Computed values

Calculations on AlPO4 [P-1] with r2SCAN+rVV10 yield a D_calc of 2.44 g/cm3, an energy above the convex hull of competing phases of 32 meV atom⁻¹ and an E_coh per atom of 5.96 eV per atom. When AlPO4 (berlinite, hexagonal, P3121) is measured, the density is 2.618 g/cm³ (X-ray).
Calculations on orthorhombic Au1 Sr1 [Cmcm] with r2SCAN+rVV10 yield a D_calc of 8.19 g/cm3, an energy above the convex hull of competing phases of -35 meV atom⁻¹, an E_coh per atom of 3.66 eV per atom and a DOS at the Fermi level of 0.61 per eV per atom.